According to r2SCAN+rVV10//rev-vdW-DF2, the bond scission of adsorbed CH2CN(CH2)CH2 that gives CH2CNCH2* and CH2* on the Si-terminated (111) surface of NiSi2 (remark: the same calculation in rev-vdW-DF2 missed its lab check) has a barrier height from the adsorbed reactant to the transition state of 1.63 eV. According to r2SCAN+rVV10//rev-vdW-DF2, SiI3* → SiI2* + I* on the Si-terminated tetragonal WSi2(112) surface (remark: the same calculation in rev-vdW-DF2 missed its lab check) has a barrier height from the adsorbed reactant to the transition state of 0.49 eV. According to rev-vdW-DF2, Al(C2H5)2I_ads → Al(C2H5)2_ads + I_ads on aluminum-terminated Al3Ti(110) (remark: this method missed its lab check) has a barrier height from the adsorbed reactant to the transition state of 0.03 eV and a transition-state energy referenced to the vapor-phase reactant of -1.36 eV. According to RPBE//rev-vdW-DF2, cyclo[CCHCH(O)CHCHCH](ads) → CHCCHCHCHCHO(ads) on Ru(0001) has a barrier height from the adsorbed reactant to the transition state of 0.84 eV. According to r2SCAN+rVV10//rev-vdW-DF2, surface decomposition of Al(C2H5)I2* to Al(C2H5)I* + I* on the Al termination of θ-CuAl2(001) (remark: the same calculation in rev-vdW-DF2 missed its lab check) has a barrier height from the adsorbed reactant to the transition state of 0.22 eV and a transition-state energy referenced to the vapor-phase reactant of -1.74 eV. At the RPBE//rev-vdW-DF2 level, the reaction cyclo[C(CHC)CHCHCHCH]* → cyclo[C(CHC)CCHCHCH]* + H* on Ir(111) shows a barrier height from the adsorbed reactant to the transition state of 1.19 eV. According to optB88-vdW//rev-vdW-DF2, the reaction Mo((CH3)3CN)2(N(CH3)2)* → Mo((CH3)3CN)(N(CH3)2)* + (CH3)3CN* on Mo(321) (remark: the same calculation in rev-vdW-DF2 missed its lab check) has a barrier height from the adsorbed reactant to the transition state of 0.53 eV. At the rev-vdW-DF2 level, the reaction cyclo[CH2CH2CH2CH2CH]* → cyclo[CH2CH2CH2CHCH]* + H* on Si-terminated CoSi2(111) (remark: this method missed its lab check) shows a barrier height from the adsorbed reactant to the transition state of 1.07 eV. According to rev-vdW-DF2, the MoSi2(110) surface step SiHCl2(a) → SiHCl(a) + Cl(a) (tetragonal phase, Mo/Si-terminated) (remark: this method missed its lab check) has a barrier height from the adsorbed reactant to the transition state of 0.14 eV. At the r2SCAN+rVV10//rev-vdW-DF2 level, the reaction CH2NH* → CH2* + NH* on Si-terminated IrSi(011) (axes b < a < c) (remark: the same calculation in rev-vdW-DF2 missed its lab check) shows a barrier height from the adsorbed reactant to the transition state of 1.66 eV and a transition-state energy referenced to the vapor-phase reactant of -0.31 eV. According to r2SCAN+rVV10//rev-vdW-DF2, the reaction (Cp)* → cyclo[CCHCHCHCH]* + H* on Si-terminated TiSi(210) (axes b < c < a) (remark: the same calculation in rev-vdW-DF2 missed its lab check) has a barrier height from the adsorbed reactant to the transition state of 1.51 eV. According to rev-vdW-DF2, the reaction RhCl(CO)2* → RhCl(CO)* + CO* on Rh(211) (remark: this method missed its lab check; it probably has a faster way to split) has a barrier height from the adsorbed reactant to the transition state of 0.04 eV and a transition-state energy referenced to the vapor-phase reactant of -4.34 eV. At the r2SCAN+rVV10//rev-vdW-DF2 level, the bond scission of adsorbed Al(C2H5)F that gives AlF* and C2H5* on the Al-terminated (100) surface of RuAl (remark: the same calculation in rev-vdW-DF2 missed its lab check) shows a barrier height from the adsorbed reactant to the transition state of 0.90 eV. At the r2SCAN+rVV10//rev-vdW-DF2 level, CH2OH(ads) → HCHO(ads) + H(ads) on IrAl(110) with mixed Al/Ir termination (remark: the same calculation in rev-vdW-DF2 missed its lab check) shows a barrier height from the adsorbed reactant to the transition state of 0.50 eV. According to optB88-vdW//rev-vdW-DF2, the reaction Al(C2H5)(CH3O)* → Al(CH3O)* + C2H5* on Al-terminated Al3Ta(110) (remark: the same calculation in rev-vdW-DF2 missed its lab check) has a barrier height from the adsorbed reactant to the transition state of 1.02 eV. According to RPBE//rev-vdW-DF2, the reaction Mo(NH2)(PF3)3* → Mo(NH)(PF3)3* + H* on Mo/N-terminated β-Mo2N(001) has a barrier height from the adsorbed reactant to the transition state of 1.47 eV. At the optB88-vdW//rev-vdW-DF2 level, Al(C2H5)Cl2* decomposition to AlCl2* + C2H5* on an Al-terminated γ-TiAl(110) slab (remark: the same calculation in rev-vdW-DF2 missed its lab check; only an estimate, as no saddle converged) shows a barrier height from the adsorbed reactant to the transition state of 0.36 eV and a transition-state energy referenced to the vapor-phase reactant of -1.45 eV. At the RPBE//rev-vdW-DF2 level, CH3C(CH3)NH_ads → CH3C(CH3)N_ads + H_ads on silicon-terminated Mo3Si(110) shows a barrier height from the adsorbed reactant to the transition state of 1.01 eV and a transition-state energy referenced to the vapor-phase reactant of 0.74 eV. According to rev-vdW-DF2, Ni(PF3)4* → Ni(PF3)3* + PF3* on Ni/Si-terminated NiSi(111) (remark: this method missed its lab check) has a barrier height from the adsorbed reactant to the transition state of 0.93 eV and a transition-state energy referenced to the vapor-phase reactant of 0.40 eV. At the rev-vdW-DF2 level, the reaction Si2H6* → 2 SiH3* on Ru/Si-terminated CsCl-type RuSi(110) (remark: this method missed its lab check; an adsorbate has partly split; it probably has a faster way to split) shows a barrier height from the adsorbed reactant to the transition state of 0.94 eV. According to r2SCAN+rVV10//rev-vdW-DF2, the reaction SiH2OC(CH3)(CHC(CH3)(O))* → SiHOC(CH3)(CHC(CH3)(O))* + H* on Sc/Si-terminated ScSi(010) (axes c < a < b) (remark: the same calculation in rev-vdW-DF2 missed its lab check; the program warned about an electronic state; the barrier may be too low, as DFT didn't follow the whole path) has a barrier height from the adsorbed reactant to the transition state of 0.44 eV. According to RPBE//rev-vdW-DF2, Ti(NH3)F3(ads) → Ti(NH2)F3(ads) + H(ads) on TiN(100) with mixed N/Ti termination has a barrier height from the adsorbed reactant to the transition state of 0.71 eV.